{"formula": "Mg₂AsN₃", "sg": "Cmc2₁, orthorhombic", "case": "(100) surface plane", "xc": "r2SCAN meta-GGA", "VBM depth below vacuum [eV]": 4.5}
{"formula": "Ca₂Mg(CO₃)₃", "sg": "P31c, trigonal", "xc": "r2SCAN meta-GGA", "highest principal lattice thermal conductivity (LTC) at 300 K from an r2SCAN phonon BTE calculation [W/(m·K)]": 2.20}
{"formula": "ruthenium boride (Ru₂B₃)", "sg": "P6₃/mmc, hexagonal", "xc": "r2SCAN meta-GGA", "net magnetization [Bohr magnetons per atom]": 0.0}
{"formula": "thulium lutetium oxide (TmLuO₃)", "sg": "R-3, rhombohedral", "xc": "HSE06+D3", "maximum phonon frequency ω_max at Γ (HSE06, no NAC) [cm⁻¹]": 631, "HSE06-calculated ratio of the strongest infrared line's strength to the summed strength of all lines [%]": 44, "maximum IR mode intensity calculated with HSE06 [km/mol per formula unit]": 1724, "total IR intensity per unit volume (HSE06) [km/mol per Å³]": 58.80, "frequency ω of the mode with the highest IR intensity at the HSE06 level [cm⁻¹]": 301}